Cu2NiSiS3Te (Cm) / DFT (r2SCAN) (remark: without LO-TO splitting) / top zone-centre optical mode 484 1/cm
InLuOSe₂ (P4/nmm, #129), lattice fixed to that of LaInOSe₂ / MACE-MPA-0 (machine-learned potential) / lowest zone-center optical phonon frequency (negative if imaginary) -36.92 1/cm
Sn₃GeSi₆ (R3m, #160) / rev-vdW-DF2 / formation energy per atom 0.17 eV/atom
MgHg3Te4 (R3m) / DFT (PBEsol) / atomic volume 34.2 Å³/atom
AlGa₂BP₄ (Amm2, #38), ε_[010] = -1.5%, uniaxial / r²SCAN+D4 / calculated minimum direct energy gap 1.238 eV
Hf4SSe7 (P3m1) / HSE06+D3(BJ) (remark: doubtful: it includes the strain energy of another functional's geometry) / formation energy per atom -1.57 eV/atom
CdMgGe₂As₄ (I4̄, #82) / mBJ / calculated energy band gap 1.11 eV
Co₂IrNb (P4/mmm, #123), (110) in-plane biaxial strain of +0.8% / hybrid DFT (HSE06) / atomic volume 12.8 Å³/atom
InSrS₂Cl (C2/m, #12) / DFT (PBEsol) / hole effective mass m_h* harmonically averaged over directions 0.946 m0
GaInCu₂Se₃S (P1, #1) / DFT (r2SCAN) / m_e* 0.07 m0
Sn₂GeSi (Pmm2, #25), P = 2 GPa / DFT (r2SCAN) / atomic volume 27.0 Å³/atom
A15 V3Ga (Pm-3n) / SevenNet-0 (machine-learned potential) / atomic volume 13.7 Å³/atom
Nb₄TaN₅ (Amm2, #38) / MACE-MPA-0 (machine-learned potential) / lowest zone-center optical phonon frequency (negative if imaginary) 128.9 1/cm
Al₃InSb₃As (P3m1, #156) / DFT (LDA) / isotropic shear modulus μ (Hill approximation) 28.32 GPa / E_Hill 72.71 GPa / single-crystal elastic constant C11 95.63 GPa / single-crystal elastic constant C12 40.80 GPa / single-crystal elastic constant C13 28.40 GPa / single-crystal elastic constant C33 117.7 GPa
Ag₄CaSb₂ (R3̄m, #166) / DFT (PBEsol) / atomic volume 21.3 Å³/atom
xenon(II) chloride (XeCl₂) (I4/mmm, #139) / HSE06+D3 (remark: doubtful: two programs disagree under rVV10) / calculated energy band gap 4.70 eV
Sb₄Se₄BrCl₃ (P3m1, #156) / PET-OMat-S+D3(BJ) (machine-learned potential) / single-crystal elastic constant C44 8.13 GPa / ω_max(Γ) of the simulation cell 221.3 1/cm / ΔH_mix relative to SbSeCl (P3m1) and SbSeBr (P3m1) 0.728 meV/atom / ν_VRH 0.273
GaSc₂P (Cmcm, #63), (001) in-plane biaxial strain of +0.5% / DFT (PBEsol) / lowest zone-center optical phonon frequency (negative if imaginary) 78.56 1/cm
Na3LiSr2O4 (Cm), -1% biaxial strain in the (100) plane / RS-DDH / calculated minimum direct energy gap 5.692 eV
RuInNaH₆ (P312, #149) / DFT (r2SCAN) / formation energy per atom -0.15 eV/atom
Zn₃CuIr₂ (Cmmm, #65), lattice fixed to that of Ir₂AuZn₃ / SCAN / mean density of states in a window of roughly ±0.2 eV centred on E_F 0.220 states/eV per atom
PtCs₂C₂ (P3̄m1, #164) / DFT (LDA) / calculated energy band gap 1.23 eV
Cd3Zn3S5Te (P3m1) / SevenNet-0 (machine-learned potential) (remark: without LO-TO splitting) / top zone-centre optical mode 296 1/cm
ruthenium monosilicide (RuSi) (Pnma, #62) / r²SCAN-L / atomic volume 13.6 Å³/atom